{"formula": "monoclinic Tl₂Cu₂Zr₃Se₈", "sg": "C2/m", "xc": "r²SCAN+rVV10", "mean atomic volume [Å³ per atom]": 24.3}
{"formula": "tetragonal CaSnSe₂", "sg": "P4/mmm", "case": "neutral selenium vacancy (V_Se)", "xc": "r²SCAN+rVV10", "change in net magnetic moment per vacancy [μB]": 0.00}
{"formula": "monoclinic Ti₄NbC₄", "sg": "C2/m", "xc": "r2SCAN meta-GGA", "mean atomic volume [Å³ per atom]": 11.6}
{"formula": "Sr3Pt2Ga", "sg": "Cmcm", "xc": "r2SCAN meta-GGA", "formation enthalpy [eV atom⁻¹]": -0.80}
{"formula": "hexagonal CuSb(11-22) slab", "sg": "P6₃/mmc", "xc": "r2SCAN meta-GGA", "work function Φ [eV]": 4.56}
{"formula": "tetragonal Ta₁₁Cr₄", "sg": "P4₂/mnm", "xc": "r2SCAN meta-GGA", "mean atomic volume [Å³ per atom]": 16.8}
{"formula": "hexagonal CaZn₅", "sg": "P6/mmm", "xc": "r2SCAN meta-GGA", "mean atomic volume [Å³ per atom]": 17.0}
{"formula": "rhombohedral Sm₂Co₁₅Ga₂(01-15) slab", "sg": "R-3m", "xc": "r2SCAN meta-GGA", "specific surface energy [J m-2]": 1.98}
{"formula": "tetragonal Tl₂MnGeTe₄", "sg": "I-42m", "case": "transition: either", "xc": "r²SCAN+rVV10 fit to orders", "Curie-Weiss temperature from energy mapping [K]": -129}
{"formula": "CsAlO2", "sg": "Fd-3m", "xc": "r2SCAN meta-GGA", "formation enthalpy [eV atom⁻¹]": -2.77}
{"formula": "Ge4SeS3", "sg": "P-1", "case": "B on Ge's site", "xc": "the study of a defect (r²SCAN+rVV10, against HSE06's band edges)", "E_f(defect) at E_F = (E_V + E_C)/2 for the most favorable chemical potentials [eV]": 1.39}
{"formula": "ZrMo2Al4", "sg": "I4/mmm", "case": "(110) surface", "xc": "the study of adsorption in HSE06 (starting from r²SCAN's structures)", "chlorine adsorption energy calculated with the HSE06 hybrid functional [eV]": -1.899}
{"formula": "BaAl2Sb2O7", "sg": "R32", "case": "(0001) surface", "xc": "r²SCAN+rVV10", "specific surface energy [J m-2]": 0.78}
{"formula": "tetragonal Zr₂PdSb₃(001) slab", "sg": "P-4m2", "xc": "RPBE", "remark": "on (001), nearest to Sb and Zr", "E_a(H₂(g) dissociative adsorption, RPBE) [eV]": 1.10, "RPBE energy of the H₂ dissociation transition state relative to the gas-phase molecule and clean surface [eV]": 1.10, "RPBE dissociative adsorption energy of H₂ (adjacent fragments) [eV]": 0.61}
{"formula": "KYTe2", "sg": "R-3m", "case": "start: r²SCAN", "xc": "G0W0 from r²SCAN", "G0W0-corrected r2SCAN minimum direct band gap [eV]": 3.66, "energy of the minimum direct gap above E_g in r²SCAN-based G₀W₀ [eV]": 1.02}
{"formula": "monoclinic gadolinium oxyorthosilicate", "sg": "P2₁/c", "xc": "PBEsol, at the ground state's structure", "predicted Ce³⁺ 5d level position below the host CBM [eV]": 0.65}